Simulation summary

Ag2CdSiTe2Se2 [Fmm2], (101) slab, terminated by Se over CdSi, from the bulk band edges by r²SCAN+rVV10 => electron affinity χ 5.57 eV
CrSb(PO4)2 [P21/m], (10-1) slab, terminated by O over 2 O, from the bulk band edges by r²SCAN+U => electron affinity χ 4.54 eV
Ca2Sn3O8 [C2/m], (001) slab, terminated by Ca over 2 O, from the bulk band edges by DFT-HSE06 => electron affinity χ 2.36 eV
Ruddlesden–Popper Sr3Ti2O7 [I4/mmm], (101) surface, ending in half a plane of O over TiO, O and Sr, from the bulk band edges by DFT-r2SCAN => electron affinity χ 2.98 eV
Sr4RuO6 [R-3c], (01-12) slab, terminated by O over 2 Sr, from the bulk band edges by DFT-HSE06 => electron affinity χ 1.99 eV
Mg2ZnMoN4 [I-42m], (110) slab, terminated by a half layer of Mg over N, from the bulk band edges by DFT-r2SCAN => electron affinity χ 3.70 eV
beta-strontium monoaluminate [P63], (10-10) slab, terminated by 2 O over O, from the bulk band edges by DFT-HSE06 => electron affinity χ 1.41 eV
BaSr2V2O8 [R-3m], (01-15) surface, ending in 3 O over O, from the bulk band edges by DFT-HSE06 => electron affinity χ 2.30 eV
Lu2TiO5 [Pnma], (001) slab, terminated by LuO over O, from the bulk band edges by DFT-r2SCAN => electron affinity χ 2.02 eV
Cs2AgBiBr6 (caesium silver bismuth bromide) [Fm-3m], (100) slab, terminated by a half layer of Cs2Br2 over AgBiBr4, from the bulk band edges by r²SCAN+rVV10 => electron affinity χ 3.10 eV
LiRhF6 [R-3], (01-12) slab, terminated by F over 2 F, from the bulk band edges by DFT-r2SCAN => electron affinity χ 8.34 eV
Ag2AlBS4 [I-4], (101) slab, terminated by Ag over S, from the bulk band edges by DFT-r2SCAN => electron affinity χ 3.13 eV
Sr2ScNbO6 [P21/c], (001) surface, ending in 2 O over ScNb, from the bulk band edges by DFT-r2SCAN => electron affinity χ 2.66 eV
AgGaTeS [Cc], (010) surface, ending in GaS over Te, from the bulk band edges by r²SCAN+rVV10 => electron affinity χ 4.43 eV
CuSb2F12 (copper(II) hexafluoroantimonate) [P-1], (001) slab, terminated by F over F and SbF, from the bulk band edges by r²SCAN+rVV10 => electron affinity χ 8.14 eV
Ca3C3Cl2 [Cmcm], (100) slab, terminated by Ca3C3Cl2 over Ca3C3Cl2, from the bulk band edges by DFT-HSE06 => electron affinity χ 2.20 eV
Cs2RbBiF6 [Fm-3m], (100) slab, terminated by F over 2 Cs, from the bulk band edges by DFT-r2SCAN => electron affinity χ 0.39 eV
CsLa(SO4)2 (caesium lanthanum sulfate) [P21/c], (10-1) slab, terminated by Cs (out of CsLaO) over O, O, O, S, LaO (out of CsLaO) and 2 O, from the bulk band edges by DFT-r2SCAN => electron affinity χ 1.20 eV
Ag2In2Se3S [C2], (20-1) surface, ending in Ag over S, from the bulk band edges by DFT-HSE06 => electron affinity χ 4.92 eV
Bi3CuO6 [P2/m], (110) slab, terminated by O over O and BiO, from the bulk band edges by DFT-HSE06 => electron affinity χ 4.75 eV
ordered ZrSe0.5S1.5 [Pmn21], (001) slab, terminated by 2 S over 2 Zr, from the bulk band edges by r²SCAN+rVV10 => electron affinity χ 5.18 eV
BaSe [Pm-3m], (211) surface, ending in half a plane of BaSe over BaSe, from the bulk band edges by r²SCAN+rVV10 => electron affinity χ 2.47 eV; vs measured: BaSe (cubic, Fm-3m): electron affinity = 0.95 eV (298 K)
BaYAuTeSe2 [Cmcm], (130) surface, ending in Au over Ba, from the bulk band edges by DFT-HSE06 => electron affinity χ 2.48 eV
AlH2P3O10·2H2O [P2/c], (100) slab, terminated by H over H and 2 O, from the bulk band edges by DFT-HSE06 => electron affinity χ 1.40 eV